Calculated properties

compound  functional  Wad (unrelaxed) [J/m^2]  interfacial spacing [Å]  WF of the contact [eV]  vacuum level shift on adding the 2D layer [eV]
monolayer molybdenum ditelluride contacted by hafnium(10-10)  r²SCAN+rVV10  1.73  2.41  4.00  0.398
monolayer tin disulfide contacted by titanium disulfide  r²SCAN+rVV10  0.232  3.30  5.91  -0.129
monolayer hafnium disulfide contacted by cobalt disilicide (111)  r²SCAN+rVV10  0.455  2.63  5.14  -0.0328
monolayer molybdenum disulfide contacted by rhodium ditelluride  r²SCAN+rVV10  0.335  3.32  5.16  -0.142
monolayer molybdenum ditelluride contacted by antimony(01-12)  r²SCAN+rVV10  0.387  3.46  4.25  0.0591
monolayer phosphorene contacted by titanium nitride (100)  r²SCAN+rVV10  0.971  2.89  2.85  1.40
monolayer MoSi2N4 contacted by yttrium(10-10)  r²SCAN+rVV10  0.543  2.56  3.44  -0.111
monolayer tin monoxide contacted by bismuth(01-12)  r²SCAN+rVV10  0.299  3.44  4.09  -0.0698